With r2SCAN+rVV10, we obtain for the reaction MoF6 → MoF5* + F* at a full inhibitor layer of acetic acid (bound by AcOH → C2H3O2* + ½ H2; 7.4 per nm²) on clean W(110) surface (surface cell area 1.48 nm²) (remark: the inhibitors move aside, over an unknown barrier) a Bader charge of the reacting W atom at the transition state of 0.14 e, a Bader charge of the reacting Mo atom at the transition state of 2.96 e and a Bader charge of the reacting F atom at the transition state of -0.68 e.

With r2SCAN+rVV10, we obtain for the reaction Ru(acac)2(CO)2 → Ru(acac)(CO)2* + acac* (Ru(acac)2(CO)2 = bis(acetylacetonato)dicarbonylruthenium) on a-WO3 surface (4.1 OH nm⁻²) representing the native oxide of tungsten (surface cell area 1.46 nm²) (remark: one patch of a glass that a learned potential made) a Bader charge of the reacting W atom at the transition state of 3.04 e and a Bader charge of the reacting Ru atom at the transition state of 1.35 e.

Calculations on the reaction WF5* + H2 → WHF4* + HF on amorphous SiO2 with 4.1 OH per nm², carrying the product of O-H* + WF6 → O-WF5* + HF (1.45 nm² cell) with r2SCAN+rVV10 (remark: one patch of a glass that a learned potential made; the reference surface relaxed to a lower form; the slab has a lower form) yield a Bader charge of the reacting W atom at the transition state of 3.29 e and a Bader charge of the reacting F atom at the transition state of -0.65 e.

With r2SCAN+rVV10, we obtain for the reaction WCl4* → WCl3* + Cl* (further dissociation; following WCl5 → WCl4* + Cl*; the grafted W is bonded to four Mo of the surface) on Mo(110) clean surface (1.12 nm² supercell) a Bader charge of the reacting W atom at the transition state of 0.73 e and a Bader charge of the reacting Cl atom at the transition state of -0.64 e.

With r2SCAN+rVV10, we obtain for the reaction O-H* + WCl5 → O-WCl4* + HCl (first ligand exchange) on hydroxylated α-Al2O3(0001), with 15.3 bridging OH per nm² (1.37 nm² cell) (remark: the saddle covers only part of the step) a Bader charge of the reacting W atom at the transition state of 2.44 e and a Bader charge of the reacting Cl atom at the transition state of -0.60 e.